Simulation summary

compound  symmetry  system  method  remark  smallest-magnitude principal value of the ⁶⁹Ga hyperfine tensor [MHz]  intermediate-magnitude principal value of the ⁶⁹Ga hyperfine tensor [MHz]  principal value of A(⁶⁹Ga) with the greatest magnitude [MHz]
wurtzite GaN  P63mc  Tc on Ga's site, charge +1, spin 1/2, about Cs symmetry, nucleus: Ga with 4 N at 1.94 to 1.97 Å, 3.28 Å from the atom with the most spin, mean of 2 alike  HSE06  the isotropic part lacks core polarization  4.26  5.20  9.26